| Formula | Space group | Case | Method | Remark | Isotropic component of the aluminum-27 hyperfine interaction [MHz] | ²⁷Al dipolar hyperfine coupling b (A∥ = a_iso + 2b) [MHz] |
|---|---|---|---|---|---|---|
| α-Al2O3 | R-3c | F on O's site next to Hf on Al's site, charge +1, spin 1/2, about C1 symmetry, nucleus: Al with 5 O at 1.77 to 2.03 Å, 2.8 Å from the atom with the most spin | HSE06 | the isotropic part lacks core polarization | 151 | 13.8 |